Simulation summary

Task: estimate the DFT (r2SCAN) result for Y4C2O (Imma).
Answer: average QTAIM charge of Y 1.68 e, average QTAIM charge of C -2.29 e and average QTAIM charge of O -1.55 e

Q: What does DFT (r2SCAN) give for K3ErSb2O6 (P-3m1, #164)?
A: The K 3p orbital occupancy per atom is 6.0, the barycentre of the filled part of the K 3p band referenced to the valence band edge Ev is -12.39 eV, the Er 5d orbital occupancy per atom is 1.3, the barycentre of the filled part of the Er 5d band referenced to the valence band edge Ev is -2.70 eV, the Sb 5s orbital occupancy per atom is 1.3 and the barycentre of the filled part of the Sb 5s band referenced to the valence band edge Ev is -6.38 eV.